With PET-OMat-S (machine-learned potential), we obtain for Hf2ZrNi4Si4 (space group Immm) an E_f of -0.87 eV atom⁻¹. With HSE, we obtain for CsSrTeF (space group P4/nmm) an E_f of -2.13 eV atom⁻¹.